Simulation summary

crystal & space group & system & method & ionization potential [eV] \\
\hline
Al3Ga2P4As & R3m, no. 160 & (11-20) slab, film thickness 5.8 Å & r2SCAN+rVV10 & 5.72 \\
Hf3SSe5 & Cm, no. 8 & 2D sheet, layer count 2 & r2SCAN+D3(BJ)-ATM & 5.87 \\
α-Al2O3 & R-3c & (0001) surface, 4.3 Å film & HSE06@PBE & 6.90 \\
CuPt-ordered InP0.5As0.5 & - & (11-20) slab, film thickness 8.4 Å & revPBE & 4.94 \\